First-principles data

We ran rev-vdW-DF2 on a 6-atom Pt cluster on monolayer 1T-PtSe2 (lowest form found, unreacted with the surface) (remark: the same calculation in r2SCAN+rVV10 missed its lab check; rests on an intact structure that is metastable against reacting with the surface; the program warned about an electronic state) and found that its average binding energy per atom of the supported cluster, free-atom reference (positive = bound) is 4.26 eV.

We ran r2SCAN+rVV10 on the band of the bend of OH bonded to Si (the highest in wavenumber of 3 such; one mode per cell) at the reacting site after the step (O)2Hf(NEtMe)2* + H2O → (O)2Hf(NEtMe)(OH)* + HNEtMe (earlier: Hf(NEtMe)4 binds at O-H and loses NEtMe as HNEtMe, then the grafted group loses NEtMe as HNEtMe to another O-H) on a-SiO2 surface at a coverage of 4.1 OH/nm² (cell area 1.5 nm²) (remark: not checked against measurements; one small patch, and a learned potential made the glass; the product may have lower forms) and found that its absolute IR intensity A per cell (E-field perpendicular to the surface) is 34 km/mol.

We ran CCSD(T)//ωB97X-D3(BJ) on the gas-phase dissociative electron attachment e⁻ + TiCp(NMe2) → TiCp + NMe2⁻ (remark: not checked against measurements; a ground state's spin is unsure) and found that its thermochemical threshold Eth(0 K) is 3.33 eV.

When CH3C(CH)(CH3)NH2/W(110) is calculated with rev-vdW-DF2, the q_ads (Bader) is -0.77 e, the change in work function due to adsorption of one adsorbate per 1.14 nm² is -1.00 eV and the highest harmonic vibrational frequency of the adsorbate is 3397 1/cm.

We ran DFT-HSE06 on Mn replacing Ti (MnTi) in antiferrodistortive STO (charge 0, spin 3/2, about C1 symmetry, nucleus: Mn with 6 O at 1.86 to 1.96 Å, part of the defect and with the most spin) (remark: not checked against measurements; some of the distortion may be the host's own; its structure isn't quite that of the measured centre) and found that its e²Qq/h (⁵⁵Mn) is 1.08 MHz.

When F on O's site next to Ta on Hf's site in HfZrO4 [Pc] (polar orthorhombic phase, Hf and Zr in alternate (001) planes, charge -1, spin 1/2, on the O site with 2 Hf and 2 Zr at a mean 2.19 Å, about C1 symmetry, nucleus: O with 1 Hf at 2.09 Å, 1 Ta at 2.09 Å and 1 Zr at 2.13 Å, 2.09 Å from the atom with the most spin) is calculated with DFT-HSE06 (remark: this charge is never the stable one), the isotropic hyperfine interaction with the oxygen-17 nucleus is -9.24 MHz, the axial component of the ¹⁷O hyperfine tensor, (A∥ − A_iso)/2 is -5.91 MHz, the nuclear quadrupole coupling constant of ¹⁷O is 2.56 MHz, the nuclear quadrupole coupling asymmetry η is 0.69, the Voronoi spin population of the atom is 0.067 electrons and the PAW-sphere s spin population of the atom is 0.001 electrons.

When gaseous TaCl5(AsH3) (name: (arsine)pentachlorotantalum) is calculated with binary-encounter-Bethe (BEB) theory on G0W0 levels//ωB97X-D3(BJ) (remark: not checked against measurements), the total electron impact ionisation cross-section at 12 eV is 0.620 Å², the total electron impact ionisation cross-section at 15 eV is 4.14 Å², the total electron impact ionisation cross-section at 20 eV is 11.2 Å², the total electron impact ionisation cross-section at 30 eV is 20.0 Å², the total electron impact ionisation cross-section at 50 eV is 26.3 Å² and the total electron impact ionisation cross-section at 70 eV is 27.1 Å².

We ran DFT-r2SCAN on AlAs (F-43m) with C on 1.56% of the Al sites (3.4×10²⁰ cm⁻³) (periodic array of neutral dopants, at the undoped r2SCAN lattice, no spin-orbit coupling) (remark: not checked against measurements) and found that its magnetic moment per dopant atom is 0.65 μ_B, its μ(C) is 0.10 μ_B and its magnetic moment on the neighbours of C is 0.12 μ_B.

We ran DFT-r2SCAN on a Zn atom (neighbours O at 1.90, 1.98 and 2.03 Å; H at 1.67 Å; nearest metal Ga at 2.98 Å; 1.67 Å from the defect) at an O vacancy holding one H (charge 0; as H on metal; the missing O was bonded to 1 Ga and 3 Zn; nearest metals Zn at 1.8 Å, Zn at 1.9 Å, Ga at 1.9 Å, Ga at 2.9 Å and Zn at 3.0 Å) in amorphous Ga-Zn-O with Ga:Zn = 1:1 (remark: a learned potential made the glass; it may ionize in a larger cell; this form is never the stable one in HSE06) and found that its integrated s spin density within the atom's PAW sphere is 0.002 electrons, its p-orbital spin population in the atom's PAW sphere is 0.008 electrons and its d-orbital spin population in the atom's PAW sphere is 0.011 electrons.

When F on O's site next to Y on Zr's site in monoclinic ZrO2 [P21/c] (charge -1, spin 1/2, on the O site with 3 Zr at a mean 2.09 Å, about C1 symmetry, nucleus: Zr with 7 O at 2.05 to 2.30 Å, 3.31 Å from the atom with the most spin) is calculated with r2SCAN on HSE06 geometries (remark: hardly checked against measurements for such a metal; much of the isotropic part may be the PAW potential's error; the isotropic part is numerically unsure by about 3 MHz; the orbital term is left out, and may be large; the isotropic part lacks core polarization; in a test radical the isotropic part was over 25% off the all-electron value), the isotropic ⁹¹Zr HFCC is 11.8 MHz.

We ran PBEsol ΔSCF on r2SCAN+rVV10 geometries on a C atom (bonded to 3 H and C; C-C 1.52 Å) of intact adsorbed ZnEt2 on adsorbate-free β-Si3N4(10-10) (θ = 0.76 nm⁻²) (remark: its lab check passed, but had no case like this; at best metastable, as a reacted form is lower) and found that its EB(C 1s) (adsorbate-free surface E_vac = 0, calibrated to one experimental line) is 289.91 eV.

We ran DFT-r2SCAN on Al on Si's site next to Be on Si's site in 4H-SiC [P63mc] (in its lowest form at each charge) (remark: the spin is unsure; not checked against measurements) and found that its lowest principal value of the elastic dipole tensor for q = -1, EF = E_VBM (positive = expansive) is -1.9 eV, its elastic dipole tensor, middle principal component, q = -1, EF at VBM, positive if the defect expands the lattice is 1.8 eV and its highest principal component of the elastic dipole tensor, P_max (charge state -1, Fermi level at the valence band maximum, positive for expansion of the host) is 11.9 eV.

When a C atom (bonded to 2 C and 2 Co) of intact adsorbed dicobalt hexacarbonyl tert-butylacetylene on bare (0001) surface of α-Al2O3 (θ = 0.73 nm⁻²) is calculated with PBEsol ΔSCF on r2SCAN+rVV10 geometries (remark: not checked against measurements; a bond of the surface opens), the core-level C 1s binding-energy shift (relative to C bonded to 2 C and 2 Co in gaseous CCTBA) is -0.23 eV.

We ran HSE06-D3(BJ)//r2SCAN+rVV10 on the reaction PH3(g) → PH2* + H* (dissociative adsorption; PH2 goes to the Al atom and H to the N atom) at two top atoms that face each other across a trough (bare Al and bare N) on clean (10-10) AlN (1.23 nm² supercell) (remark: r2SCAN+rVV10 missed its lab check on barriers) and found that its Ea (from the adsorbed state) is 0.31 eV, its E(TS) − E(separated reactants) is -0.97 eV and its reverse barrier is 1.07 eV.

When a defect pair of F replacing N and Ge replacing Ga (FN–GeGa) in α-gallium(III) nitride (spin-polarized, total moment 1 μB at charge state +2 and 0 μB at charge state +1) is calculated with DFT-r2SCAN (remark: one charge is never the lowest (negative U); the pair isn't bound at some charges; such values missed their lab check), the reorganization energy in charge state +2, from the optimized geometry of charge state +1 is 0.91 eV, the mean number of phonons emitted (Huang–Rhys factor) on relaxing in charge state +2 from the charge +1 geometry is 27, the effective phonon energy at charge +2, +2/+1 configuration coordinate is 30 meV, the reorganization energy in charge state +1, from the optimized geometry of charge state +2 is 0.93 eV, the mean number of phonons emitted (Huang–Rhys factor) on relaxing in charge state +1 from the charge +2 geometry is 27 and the effective phonon energy at charge +1, +2/+1 configuration coordinate is 31 meV.

We ran HISS on a vacancy of Si in ZrSiO4 [I41/amd] (net spin 0 μB at charge -2 and 1 μB at charge -3, in a metastable form at charge -2) (remark: one charge is never the lowest (negative U); this method missed its lab check) and found that its (3−/2−) CTL above the VBM is 2.70 eV and its (3−/2−) CTL below the CBM is 4.72 eV.

When Sn solute at the Σ9(221)[1-10] STGB in fcc Rh (areal solute density 1/0.87 nm⁻²) is calculated with DFT-PBEsol (remark: only its sign in r2SCAN was checked against measurements), the change in Griffith work of interfacial separation per solute atom (Rice-Wang, negative if embrittling), solute at the energetically preferred site on either fracture surface is -1.60 eV.

When the gas-phase addition WOF4 + SiCl(CH3)3 → W(Si(CH3)3(O))ClF4 is calculated with ωB97X-D3(BJ), the silicon–chlorine distance across the broken bond in the product is 3.77 Å, the product Mayer bond order for the broken silicon–chlorine bond is 0.00, the W-Cl distance in the product (new bond) is 2.30 Å, the Mayer bond order (MBO) of the newly formed W–Cl bond in the product is 1.08, the Si-O distance in the product (new bond) is 1.71 Å and the Mayer bond order (MBO) of the newly formed Si–O bond in the product is 0.82.

We ran r2SCAN+rVV10 on an F atom (bonded to C; F-C 1.43 Å; one of 2 alike) of intact adsorbed hexafluorobutadiene on bare monoclinic HfO2(001) (coverage 0.95 per nm²) (remark: the surface is metastable, as it has a lower form; at best metastable, as a reacted form is lower; a bond of the surface opens) and found that its z coordinate relative to the highest non-hydrogen atom of the slab without adsorbate is 1.4 Å.

We ran harmonic transition-state theory on rev-vdW-DF2 on the reaction cyclo[CCH2CH2CHCCHCH2CH]* → cyclo[CCHCH2CHCCHCH2CH]* + H* on Pt(111) (remark: this method missed its lab check on barriers) and found that its base-10 logarithm of the forward reaction rate constant in s⁻¹ at 200 °C is 6.0, its base-10 logarithm of the forward reaction rate constant in s⁻¹ at 300 °C is 7.3, its base-10 logarithm of the forward reaction rate constant in s⁻¹ at 400 °C is 8.2 and its log10(k_rev/s⁻¹) at 300 °C, per site at unit coverages is 5.3.

We ran DFT-r2SCAN on an O atom (bonded to 4 Zn; 2.89 Å from the defect) at an O vacancy holding two H (charge +2; as one H on metal and a hydroxyl; the missing O was bonded to 1 In, 1 Ga and 2 Zn; nearest metals Ga at 1.9 Å, Zn at 2.0 Å, In at 2.6 Å, Ga at 3.3 Å and Zn at 3.5 Å) in a-In–Ga–Zn–O with cation ratio In:Ga:Zn = 1:1:4 (remark: such values missed their lab check; a learned potential made the glass; the structure isn't a minimum in HSE06) and found that its ¹⁷O quadrupolar coupling constant C_Q is 3.46 MHz and its asymmetry parameter of the nuclear quadrupole interaction is 0.51.

We ran r2SCAN+rVV10 on the reaction Al-O + H2 → Al-H + H-O of one molecule with one Al-O bond in glassy Al3O3N (one representative 1.76 Å bond, attacked Al coordinated by 2 O and 2 N, leaving O by 3 Al at 93° and 137° to that bond) (remark: a learned potential made the glass; the attacked bond doesn't fully break) and found that its computed supercell bandgap at the Γ point in the transition state is 3.85 eV and its computed cell bandgap at the Γ point after the reaction is 3.67 eV.

We ran DD-RSH-CAM on interstitial Ni (Ni_i) in GaAl3P4 [P-43m] (alloy with ordered site occupancies) (remark: a lower state may be missing; less sure for a partly filled d or f shell; this method missed its lab check) and found that its (+/2+) CTL above the VBM is 0.74 eV and its (+/2+) CTL below the CBM is 1.73 eV.

We ran DFT-r2SCAN on F occupying the oxygen site in amorphous 3:1:1 In-Ga-Zn oxide (averaged over sites) (remark: a learned potential made the glass; not checked against measurements; a lower hop is often missed; one hop doesn't show how mobile it is) and found that its lowest energy barrier for one F jump between sites at charge state +1 is 1.51 eV.